DFT results

cubic barium zirconium oxide [Pm$\bar{3}$m] / PBEsol / lattice parameter a: 4.182 Å / crystal density: 6.280 g/cm^3 / average distance from each atom to its closest neighbor: 2.264 Å / mean nearest-neighbour (NN) distance of zirconium for a coordination number of 6: 2.091 Å; vs experiment: a = 4.193 Å (cubic perovskite), density = 6.24 g/cm³ (cubic perovskite)
PbHfS3 [Pnma], (010) surface, 5.7 Å film / PBEsol / electron affinity: 4.16 eV
Cu$_{2}$InAlO$_{4}$ [C2/m], neutral In vacancy defect, under -0.5% of biaxial strain in the (001) plane (on the ordered crystal's own axes), 32-atom cell / r2SCAN / total magnetization of the cell: 3 μB / max. atomic spin moment m$_{s}$: 0.285 μB
NiO [R-3m] / TPSS / max. atomic spin moment m$_{s}$: 1.409 μB; vs experiment: ordered moment = 1.8 μB (NaCl type, rhombohedrally distorted, for Ni)
silver aluminum ditelluride (AgAlTe$_{2}$) [R3m], Pb substitutional on Al, 1 in 7 / PBE / density of electronic states g(E) within roughly 0.4 eV on either side of the Fermi level: 0.170 states/eV per atom
Si$_{2}$CGe [Pmm2], neutral Ge vacancy defect (site 3 of 3), 32-atom cell, from the pure elements / PET-OMat-S (machine-learned potential) / defect formation energy: 1.23 eV
SnGeSi$_{2}$O$_{8}$ [Immm] / r²SCAN+D3(BJ) (remark: doubtful: it includes the strain energy of another functional's geometry) / excess enthalpy over a mechanical mixture of Cmmm GeSiO$_{4}$ and Cmmm SnSiO$_{4}$: 23.42 meV/atom
r-BN [R3m] / non-SCC DFTB+LJ (tight binding) / directionally averaged hole effective mass (harmonic mean): 0.974 m0
CuZnSe2 [R3m] / PBE / elastic stiffness constant C$_{13}$: 39.44 GPa / elastic stiffness constant C$_{33}$: 90.05 GPa / elastic stiffness constant C$_{44}$: 12.96 GPa / ν$_{VRH}$: 0.364 / longitudinal sound velocity v$_{l}$ (polycrystalline): 3.861 km/s / polycrystalline transverse sound velocity: 1.783 km/s
ilmenite CdSnO3 [R-3], (0001) surface, 10.0 Å film / PBEsol / computed energy band gap: 1.63 eV; vs experiment: bulk CdSnO3 (ilmenite, R-3): band gap = 3.07 eV
C40 niobium disilicide [P6$_{2}$22], vanadium substitutional on Nb, 11.1% V / PBEsol / density of electronic states g(E) within roughly 0.4 eV on either side of the Fermi level: 0.343 states/eV per atom
InGa$_{3}$Te$_{4}$ [P3m1], As substitutional on Te (site 1 of 4), 6.25% As / PBE+D3(BJ) (remark: doubtful: the moment doesn't fit the electron count, so bands are partly filled on this k-mesh) / total magnetization of the cell: 0.512 μB / max. atomic spin moment m$_{s}$: 0.030 μB
Ni$_{3}$RuSi$_{8}$ [Pm$\bar{3}$m] / PBE / density of electronic states g(E) within roughly 0.4 eV on either side of the Fermi level: 0.216 states/eV per atom
Ti$_{3}$CN$_{2}$ [P$\bar{3}$m1] / MACE-MPA-0 (machine-learned potential) / formation energy per atom: -1.51 eV/atom
Ge5Si3 [P3m1], neutral Ge vacancy (site 5 of 5), 32-atom cell / r2SCAN / avg. 1NN radial relaxation around the defect (+ outward, − inward): -0.079 Å / largest displacement of a host atom: 0.325 Å
PtNiGeSi [Pmn2$_{1}$], (010) face, 10.8 Å film / r2SCAN / γ$_{surf}$: 1.56 J/m²